r2SCAN molecular dynamics run on clean Si(100) (p(2×2), buckled dimers), recoil ejection of Si from the surface, 1.18 nm² cell at 0 K, one run after an energy transfer of 8.431 eV knocks the outermost Si outward along the normal, initially 3 Si–Si bonds to the surface finished: normal component of the Si kinetic energy after 76.47 fs = 1.21 eV, normal component of the Si kinetic energy after 93.85 fs = 0.98 eV, normal component of the Si kinetic energy after 112.26 fs = 0.84 eV